Computed values

Rb2TeCl4I2 [No. 87] (constrained to the Cs2TeCl4I2 lattice) was studied in PET-OMat-S (machine-learned potential), where its Hill-averaged shear modulus G_H equals 2.61 GPa, its Hill-averaged Young's modulus equals 6.17 GPa, its elastic tensor component C11 equals 6.24 GPa, its elastic tensor component C12 equals 0.44 GPa, its elastic tensor component C13 equals 2.08 GPa and its elastic tensor component C33 equals 8.61 GPa.

Within MACE-MPA-0 (machine-learned potential), Co7Ge [No. 25] is found to have a Hill-averaged shear modulus G_H of 75.46 GPa, a Hill-averaged Young's modulus of 199.6 GPa, a Poisson's ratio (Hill) of 0.323, a speed of sound (longitudinal, polycrystalline) of 5.651 km/s, an isotropic aggregate V_S of 2.891 km/s and a Debye temperature Θ_D from the average sound velocity of 431.6 K.

Within ADP (force field), TaCu5 [No. 189] (remark: doubtful: it relaxed to a cell whose proportions differ from the given one's by over 8%) is found to have a Hill-averaged shear modulus G_H of 59.10 GPa, a Hill-averaged Young's modulus of 166.7 GPa, an E − E(P4/mmm) of 85.84 meV per atom, a Poisson's ratio (Hill) of 0.410, a speed of sound (longitudinal, polycrystalline) of 6.251 km/s and an isotropic aggregate V_S of 2.436 km/s.

Within DFT-PBEsol, Sc6C3N2 [No. 166] is found to have a Hill-averaged shear modulus G_H of 44.31 GPa, a Hill-averaged Young's modulus of 118.9 GPa, an elastic tensor component C11 of 180.6 GPa, an elastic tensor component C12 of 119.8 GPa, an elastic tensor component C13 of 93.20 GPa and an elastic tensor component C33 of 159.8 GPa.